DFT results

crystal & system & functional & remark & log10[uptake rate on Cu(111) / uptake rate on SiO2] at 150 °C & log10[uptake rate on Cu(111) / uptake rate on SiO2] at 250 °C & log10[uptake rate on Cu(111) / uptake rate on SiO2] at 350 °C \\
\hline
Cu(111) (clean) vs. a-SiO2 (4.1 OH nm⁻²) & initial uptake of Hf(NO3)4 after the inhibitor bis(dimethylamino)dimethylsilane (100 Pa; a full layer wherever it stays), precursor at 10 Pa & transition-state theory on optB88-vdW//r2SCAN+rVV10 (no better than guessing on published processes) & r2SCAN+rVV10 missed its lab check on sticking probabilities; first steps on ideal surfaces, not a film's selectivity; one patch of a glass that a learned potential made; the slab has a lower form; this approach missed its lab check on selectivity; uptake on Cu(111) may be too high; uptake on SiO2 is rough & 8.1 & 7.6 & 7.3 \\